* amorphous In-Ga-Zn oxide (In:Ga:Zn = 1:2:1), O atom (bonded to 1 In, 2 Ga and 1 Zn at 1.90 to 2.39 Å), defect-free, quenched sample 6: HSE06 on r2SCAN geometries (remark: such values missed their lab check; a learned potential made the glass) ¹⁷O quadrupole coupling constant (C_Q) 2.67 MHz
* amorphous indium gallium zinc oxide with an atomic ratio of In:Ga:Zn = 5:1:3, O atom (bonded to 3 In and 1 Zn at 2.03 to 2.22 Å), quenched sample no. 6, free of defects: r²SCAN (remark: such values missed their lab check; a learned potential made the glass) ¹⁷O quadrupole coupling constant (C_Q) -1.33 MHz, EFG asymmetry parameter η 0.64
* a-InGaO (In:Ga = 3:1), O atom (bonded to 4 In; 3.65 Å from the defect) at an O vacancy (charge +2; the missing O was bonded to 4 In; nearest metals In at 2.1 Å, In at 2.2 Å, In at 2.4 Å, In at 2.6 Å and In at 3.5 Å): LAK on r2SCAN geometries (remark: such values missed their lab check; a learned potential made the glass; the structure isn't a minimum in HSE06; the sign means little, as η is near 1) ¹⁷O quadrupole coupling constant (C_Q) -1.74 MHz
* amorphous In-Ga oxide (In:Ga = 1:2), O atom (bonded to 1 In and 2 Ga; 3.33 Å from the defect) at an O vacancy (charge 0; the missing O was bonded to 1 In and 3 Ga; nearest metals Ga at 1.6 Å, Ga at 1.7 Å, Ga at 2.3 Å, In at 2.7 Å and Ga at 3.2 Å): r²SCAN (remark: such values missed their lab check; a learned potential made the glass) ¹⁷O quadrupole coupling constant (C_Q) 4.99 MHz, EFG asymmetry parameter η 0.53
* amorphous In-Zn oxide (In:Zn = 1:2), O atom (bonded to 2 In and 2 Zn at 1.92 to 2.23 Å), defect-free, quenched sample 4: r²SCAN (remark: such values missed their lab check; a learned potential made the glass) ¹⁷O quadrupole coupling constant (C_Q) -1.67 MHz, EFG asymmetry parameter η 0.81
* amorphous Ga-Zn oxide (Ga:Zn = 1:5), O atom (bonded to 4 Zn; 3.48 Å from the defect) at interstitial H (charge +1; as a hydroxyl; nearest metals Zn at 2.5 Å, Zn at 2.5 Å, Zn at 2.6 Å, Zn at 2.8 Å and Zn at 2.9 Å): HSE06 on r2SCAN geometries (remark: such values missed their lab check; a learned potential made the glass; includes a lasting rearrangement of the glass) ¹⁷O quadrupole coupling constant (C_Q) 2.32 MHz
* amorphous indium gallium zinc oxide with an atomic ratio of In:Ga:Zn = 3:1:1, O atom (neighbours Zn at 2.05 Å (which has 4 O), Zn at 2.08 Å (4 O), In at 2.10 Å (5 O), In at 2.16 Å (4 O); 2.46 Å from the defect) at an O vacancy (charge +2; the missing O was bonded to 3 In and 1 Zn; nearest metals In at 2.5 Å, In at 2.6 Å, Zn at 2.7 Å, In at 2.9 Å and In at 3.4 Å): r²SCAN (remark: such values missed their lab check; a learned potential made the glass) ¹⁷O quadrupole coupling constant (C_Q) 2.65 MHz, EFG asymmetry parameter η 0.48
* a-GaZnO (Ga:Zn = 5:1), O atom (bonded to 4 Ga at 1.87 to 2.23 Å), quenched sample no. 8, free of defects: HSE06 on r2SCAN geometries (remark: such values missed their lab check; a learned potential made the glass) ¹⁷O quadrupole coupling constant (C_Q) 4.43 MHz
* amorphous In-Ga-Zn oxide (In:Ga:Zn = 10:1:1), O atom (neighbours In at 2.04 Å (which has 5 O), In at 2.11 Å (5 O), In at 2.14 Å (5 O); 2.62 Å from the defect) at an O vacancy (charge +2; the missing O was bonded to 4 In; nearest metals In at 2.1 Å, In at 2.4 Å, In at 2.4 Å, In at 2.7 Å and In at 3.6 Å): HSE06 on r2SCAN geometries (remark: such values missed their lab check; a learned potential made the glass) ¹⁷O quadrupole coupling constant (C_Q) 4.56 MHz, EFG asymmetry parameter η 0.82
* a-InZnO (In:Zn = 2:1), O atom (bonded to 3 In and 1 Zn; 3.63 Å from the defect) at an O vacancy (charge +2; the missing O was bonded to 4 In; nearest metals In at 2.4 Å, In at 2.4 Å, In at 2.7 Å, In at 2.9 Å and Zn at 3.6 Å): LAK on r2SCAN geometries (remark: such values missed their lab check; a learned potential made the glass) ¹⁷O quadrupole coupling constant (C_Q) -1.76 MHz
* a-GaZnO (Ga:Zn = 1:2), O atom (bonded to 1 Ga and 3 Zn at 1.88 to 2.17 Å), quenched sample no. 5, free of defects: r²SCAN (remark: such values missed their lab check; a learned potential made the glass) ¹⁷O quadrupole coupling constant (C_Q) 1.88 MHz, EFG asymmetry parameter η 0.85
* amorphous indium gallium zinc oxide with an atomic ratio of In:Ga:Zn = 2:1:3, O atom (bonded to 1 In and 2 Ga; 3.04 Å from the defect) at an O vacancy (charge 0; the missing O was bonded to 1 Ga and 3 Zn; nearest metals Ga at 1.6 Å, Zn at 1.7 Å, Zn at 1.9 Å, Zn at 2.4 Å and Zn at 3.4 Å): r²SCAN (remark: such values missed their lab check; a learned potential made the glass) ¹⁷O quadrupole coupling constant (C_Q) 3.91 MHz, EFG asymmetry parameter η 0.08
* amorphous indium gallium zinc oxide with an atomic ratio of In:Ga:Zn = 2:1:1, O atom (bonded to 3 In and 1 Ga; 2.62 Å from the defect) at an O vacancy (charge 0; the missing O was bonded to 1 In, 2 Ga and 1 Zn; nearest metals Ga at 1.6 Å, Ga at 1.6 Å, In at 2.2 Å, Zn at 2.4 Å and In at 3.7 Å): LAK on r2SCAN geometries (remark: such values missed their lab check; a learned potential made the glass; the sign means little, as η is near 1) ¹⁷O quadrupole coupling constant (C_Q) -2.16 MHz
* amorphous In-Ga-Zn oxide (In:Ga:Zn = 1:4:1), O atom (bonded to 3 Ga at 1.84 to 1.91 Å) (the highest in coupling of 3 such), defect-free, quenched sample 4: HSE06 on r2SCAN geometries (remark: such values missed their lab check; a learned potential made the glass) ¹⁷O quadrupole coupling constant (C_Q) 6.66 MHz
* amorphous In-Zn oxide (In:Zn = 5:1), O atom (bonded to 3 In and 1 Zn at 2.14 to 2.44 Å), defect-free, quenched sample 4: HSE06 on r2SCAN geometries (remark: such values missed their lab check; a learned potential made the glass) ¹⁷O quadrupole coupling constant (C_Q) 3.83 MHz
* amorphous In-Ga-Zn oxide (In:Ga:Zn = 1:3:2), O atom (bonded to 2 In and 1 Ga; 2.23 Å from the defect) at an O vacancy (charge +2; the missing O was bonded to 2 Ga; nearest metals Ga at 1.6 Å, Ga at 2.7 Å, Zn at 2.8 Å, Ga at 3.1 Å and In at 3.5 Å): LAK on r2SCAN geometries (remark: such values missed their lab check; a learned potential made the glass; includes a lasting rearrangement of the glass) ¹⁷O quadrupole coupling constant (C_Q) 4.77 MHz